An unsupported (110) film with a thickness of 2.2 nm, made of tetragonal Os2Al3 (I4/mmm) (thickness of 10 atomic planes) was studied in DFT (r2SCAN) (remark: not checked against measurements), where its formation energy per atom relative to the parent bulk crystal at 0 K equals 0.184 eV/atom and its excess energy normalized by the nominal surface area at 0 K equals 2.36 J/m². Within DFT (r2SCAN), a free-standing 0.39 nm thick (010) film of Cu3Al (Pmmn) (with the a axis shorter than b, 3 atomic layers, both faces Al/Cu-terminated) (remark: not checked against measurements) is found to have a formation energy per atom relative to the bulk compound at 0 K (chemical potential of excess atoms taken from aluminum metal) of 0.599 eV/atom and an excess energy normalised by nominal surface area (T = 0 K, extra atoms referred to aluminum metal) of 1.54 J/m². An unsupported (10-10) film with a thickness of 1.91 nm, made of hexagonal Re (P63/mmc) (16-atomic-layer slab, Re-terminated on both sides with an unrelaxed first interlayer spacing of 0.80 Å) was studied in RPBE on rescaled r2SCAN geometries (remark: not checked against measurements), where its formation energy per atom relative to the parent bulk crystal at 0 K equals 0.265 eV/atom and its excess energy normalized by the nominal surface area at 0 K equals 2.71 J/m². A freestanding NW (wire axis ∥ [2-1-10], D = 0.95 nm) of hexagonal Al3Ir (P63/mmc) (20-atom Al15Ir5 repeat unit) was studied in RPBE on rescaled r2SCAN geometries (remark: not checked against measurements), where its formation energy per atom relative to the parent bulk crystal at 0 K equals 0.565 eV/atom and its excess energy normalized by the nominal surface area at 0 K equals 1.38 J/m².